According to DFT (PBEsol), amorphous Re2Al (melt-quenched) (remark: not fully relaxed; a learned potential made the glass) has a mass density ρ of 14.8 g/cm^3 and a volume change from the I4/mmm crystal with as many atoms (uncertain by 0.5 points or more) of 5.9 %. According to r2SCAN+rVV10, Ti-doped tetragonal ZrO$_{2}$ (P42/nmc) with 6.25% of the cation sites substituted (clamped to the polar phase's (111) plane at -3% biaxial strain, in its own lowest orientation, one quasi-random Zr30Ti2O64 cell) (remark: the tetragonal cell is distorted, and is tetragonal only on average) has a theoretical density of 5.879 g/cm^3 and an effective polar optical phonon frequency of 258 1/cm.